First-principles data

Ga4Al3As3Sb4 (R3m) / DFT (PBEsol) / bulk modulus: 58 GPa
NiSnO3 (R-3), -2.25% uniaxial strain along [11-20] / HSE06 hybrid DFT / volume: 11.0 Å³ per atom
B1 CaTe, -3.6% biaxial strain in the (001) plane / PET-OMat-S (machine-learned potential) / mean lattice thermal conductivity at 300 K: 13.13 W/(m K) / lattice thermal conductivity across the c axis at 300 K: 15.48 W/(m K) / lattice thermal conductivity along the c axis at 300 K: 8.422 W/(m K) / mean lattice thermal conductivity at 300 K with a single isotope of each element: 13.72 W/(m K)
ordered Sr0.5Ca0.5Ir2Ge2 (Cmmm), +0.5% biaxial strain in the (001) plane / PET-OMat-S (machine-learned potential) (remark: without LO-TO splitting) / top optical phonon: 253 cm⁻¹
Sc2Co4BCSi2 (Amm2) / vdW-DF3-opt2 / calculated band gap: 0.00 eV
ordered Mg0.4Zn0.6Te (I-4m2), +1.5% uniaxial strain along [110] / HLE16 / calculated band gap: 2.37 eV
Ba3HfZrTiO9 (P3m1), +2% biaxial strain in the (0001) plane, other dimensions held / HSE06 hybrid DFT (remark: without LO-TO splitting) / top optical phonon: 753 cm⁻¹
K2PbHfTe4 (P2/m) / DFT (PBEsol) / volume: 34.0 Å³ per atom
Cu2Sb (Fm-3m) / LAK / density of states within about 0.2 eV of the Fermi level: 0.392 states/eV per atom / mean Fermi velocity: 8.773 10⁵ m/s
Hf5ZrAuSn (Pmm2) / DFT (PBEsol) / bulk modulus: 127 GPa
Zr4TiCu (P4/mmm) / HSE06 hybrid DFT (remark: doubtful: it includes the strain energy of another functional's geometry) / energy of formation: 0.02 eV per atom
Zr2NiAu (P4mm) / SevenNet-0 (machine-learned potential) / energy of formation: -0.33 eV per atom